At the r²SCAN level, AsLaS (Pnma) shows an energy above the lowest-energy combination of other phases of -95 meV per atom. At the r²SCAN level, Fe2KP2 (I4/mmm) shows a ρ of 3.61 g cm⁻³, a cohesive energy E_c of 3.88 eV/atom and a D(E_F) of 0.442 per eV per atom. According to r²SCAN, AgSbP2Se6 (P-31c) (no spin) has a ρ of 4.72 g cm⁻³ and a cohesive energy E_c of 2.93 eV/atom. According to r²SCAN, BeSb2 (C2221) has a ρ of 4.93 g cm⁻³, an energy above the lowest-energy combination of other phases of 51 meV per atom and a cohesive energy E_c of 2.92 eV/atom. According to r²SCAN, BaB2O3F2 (P31m) has a modulus of rigidity of 65 GPa and a Young modulus of 158 GPa. At the r²SCAN level, LiO6OsW (Pbcn) shows a theoretical band gap E_g of 0.7 eV. At the r²SCAN level, AlNNb2 (P-3m1) shows a net spin moment of 0.0 μB per atom. According to r²SCAN, V3Be (Pm-3n) has a modulus of rigidity of 74 GPa and a Young modulus of 193 GPa.